DFT results

crystal & symmetry & system & theory & remark & result \\
\hline
hydroxylated α-Al2O3(0001), with 15.3 bridging OH per nm² & - & reaction Ru(dmbd)(CO)3 → Ru(dmbd)(CO)2* + CO (neutral ligand's displacement; dmbd = 2,3-dimethylbutadiene), 1.37 nm² cell & r2SCAN+rVV10 & not checked against measurements & energy barrier measured from the adsorbed state 1.75 eV; energy of the transition state above the separated reactants 1.11 eV; backward barrier from the adsorbed products 0.76 eV; energetic span of the reaction path, desorption included (largest rise from any state to a later one) 1.75 eV \\
amorphous SiO$_{2}$ surface bearing 4.1 OH groups per nm² & - & reaction [CHO2]* + Ru(tmm)(CO)3 → [CHO2]Ru(tmm)(CO)2* + CO (Ru(tmm)(CO)3 = tricarbonyl(trimethylenemethane)ruthenium) at a full inhibitor layer of HCOOH (bound by HCOOH + OH* → CHO2* + H2O; 4.1 per nm²), less one molecule per cell,, A = 1.45 nm² per cell & optB88-vdW//r2SCAN+rVV10 & not checked against measurements; an unconfirmed saddle; one patch of a glass that a learned potential made; the slab has a lower form & saddle-point energy relative to the isolated reactants 0.90 eV; reaction barrier from the adsorbed state 1.64 eV \\
initially bare monoclinic HfO2(-111), after adsorbing 10.7 HBr per nm² & - & reaction HBr(g) → HBr(surface, split or whole), 1.31 nm² cell & rev-vdW-DF2//r2SCAN+rVV10 & not checked against measurements; a rebuilt layer, which a real surface needn't reach & coverage-averaged reaction energy, 0 → this coverage -0.87 eV; incremental reaction energy, averaged from 6.9 per nm² up to this coverage -0.20 eV \\
Ir & Fm$\bar{3}$m & Pb substituting for Ir at an intrinsic stacking fault (ISF) on (111) & DFT (r2SCAN) & this method missed its lab check & change in fault energy per 1% of sites, estimated for a dilute random solid solution -18.5 mJ/m² \\
low-density a-InGaZnO$_{4}$ (ρ = 4.75 g/cm³) & - & O atom (neighbours Ga at 1.85 Å (which has 4 O), In at 2.13 Å (5 O), In at 2.14 Å (5 O)), quenched structure 1, no defects, broadening of 1 eV, energy axis shifted so the ZnO peak matches experiment & LAK with a full core hole on r2SCAN geometries & not checked against measurements; a learned potential made the glass & O K-edge absorption cross section at the 1st of 4 peaks 0.89 Mb; oxygen K-edge photoabsorption cross section at peak 2 of 4 0.99 Mb; absolute height of the 3rd of 4 oxygen K-edge absorption peaks 0.53 Mb; O K-edge absorption cross section at the 4th of 4 peaks 0.59 Mb \\
β-Si3N4 & P63/m & vacancy of Si next to interstitial H, charge -3, atom: N with 2 Si at 1.62 Å, 1.9 Å from the defect & DFT (r2SCAN) & - & ground-state partial charge on nitrogen from Bader analysis -2.21 e; change in N Bader charge relative to the perfect crystal 0.10 e \\
surface reaction CHNH$_{2}$_ads → CHNH_ads + H_ads on NiSi(111), Ni/Si termination & - & - & rev-vdW-DF2 & this method missed its lab check & intrinsic activation energy of the surface step, from the adsorbed reactant 1.00 eV \\
the reaction Al(N(CH3)2)Cl* → Al(N(CH3)2)* + Cl* on Al-terminated Al3Ti(110) & - & - & optB88-vdW//rev-vdW-DF2 & the same calculation in rev-vdW-DF2 missed its lab check; the top lies below the separated reactants or products & intrinsic activation energy of the surface step, from the adsorbed reactant 0.86 eV \\
gas-phase dissociative ionization e⁻ + tBuNHNH2 → (CH3)3CNNH2 + H⁺ + 2 e⁻ & - & parent molecule: tert-butylhydrazine & r2SCAN-D4//ωB97X-D3(BJ) & - & thermodynamic threshold (T = 0 K) 16.74 eV \\
4H-SiC & - & Mg replacing Si (Mg$_{\mathrm{Si}}$), 4H polytype, charge -1, spin 1/2, on the quasi-cubic site of Si, about Cs symmetry, nucleus: C with 3 Si at 1.85 to 1.86 Å and 1 Mg at 2.18 Å, with the most spin & DD-PBE0 on HSE06 geometries & - & ¹³C Fermi contact term a 37.0 MHz; dipolar part of the ¹³C hyperfine interaction, (A∥ − A$_{iso}$)/2 44.2 MHz; spin-up minus spin-down electron count in the atom's Voronoi cell 0.465 electrons \\
bare AlN (10$\bar{1}$0) substrate & - & C atom (bonded to H, 2 C and Mg; one of 4 alike) of intact adsorbed MgCp2, areal coverage of 1.08 per square nanometer & r2SCAN ΔSCF on r2SCAN+rVV10 geometries & not checked against measurements; partly dissociated, with a bond stretched by over 18% & chemical shift of the C 1s binding energy against C with H, 2 C and Mg neighbours in magnesocene vapour -0.11 eV; initial-state part of the C 1s shift (relative to C bonded to H, 2 C and Mg in gaseous MgCp2) 1.29 eV; final-state (screening) part of the C 1s shift (relative to C bonded to H, 2 C and Mg in gaseous MgCp2) -1.40 eV \\
Σ5 (310)[001] symmetric tilt grain boundary in bcc Mo & - & pulled along its normal at 0 K with the lateral lattice held, 26-site bicrystal 3.2 Å across at its narrowest with boundaries 13 Å apart, 450 eV cutoff, strain counted from the clean bicrystal's length & DFT (r2SCAN) & not fully relaxed & maximum void radius (center to nearest nucleus) at 15% strain 3.0 angstrom; largest lateral slip between neighbouring atoms (at 15% strain) 1.1 Å \\
H-terminated Si(100)-(2×1) (one H per dimer atom) & - & band of the antisymmetric C-H stretch of CH3 bonded to N (the higher in wavenumber of 2 such; 3 modes per cell) at the reacting site after the step Si-H* + HfCp(NMe2)3 → Si-Hf(C5H5)(NMe2)2* + HNMe2, in-plane cell area of 1.2 nm² & r2SCAN+rVV10 & the product may have lower forms & harmonic frequency ω of the band's lowest-frequency mode 3049 1/cm; highest harmonic frequency in the band 3105 1/cm \\
bare Ru(0001) & - & reaction HfCl4 → HfCl3* + Cl*, 1.01 nm² cell & RPBE//r2SCAN+rVV10 & not checked against measurements & adsorbed-product state energy with respect to the isolated reactants -0.58 eV \\
gas-phase dissociation SiCpMe → SiCp + CH3 & - & - & B2GP-PLYP-D3(BJ)//ωB97X-D3(BJ) & not checked against measurements & bond dissociation energy at 0 K 2.90 eV \\
amorphous In-Ga-Zn-O (In:Ga:Zn = 1:4:1) & - & O atom (bonded to 2 Ga and 1 Zn; 2.70 Å from the defect) at an O vacancy (charge 0; the missing O was bonded to 1 In and 1 Ga; nearest metals Ga at 1.6 Å, In at 1.7 Å, Ga at 2.8 Å, Zn at 3.0 Å and Ga at 3.7 Å) & DFT (r2SCAN) & such values missed their lab check; a learned potential made the glass & C_Q (e²qQ/h) of ¹⁷O 5.19 MHz; electric field gradient asymmetry parameter 0.55 \\